First-principles data

When extra Ag atom at an interstitial site near the amorphous Al2O3/amorphous InGa3Zn2O8 interface (d = 1.5 Å into a-InGa3Zn2O8 (interface 2), coordination 4 O for charge +3 and 3 O + 1 Zn for charge +1) is calculated with HISS (remark: one site in one model; shallow levels aren't counted; includes a wider rearrangement of the stack; the defect moves or rebonds away from this site), the stable charge with the Fermi level at the VBM of amorphous InGa3Zn2O8 is 3 e and the stable charge with the Fermi level at the CBM of amorphous InGa3Zn2O8 is 1 e. When Zn_Hf defect near the interface between amorphous HfO2 and the amorphous InGa3Zn2O8 beneath it (interface 1, depth 1.7 Å into a-HfO2, 6 oxygen neighbors) is calculated with TASK (remark: one site in one model; shallow levels aren't counted), the stable charge with the Fermi level at the VBM of amorphous InGa3Zn2O8 is 0.00 e and the stable charge with the Fermi level at the CBM of amorphous InGa3Zn2O8 is -2 e.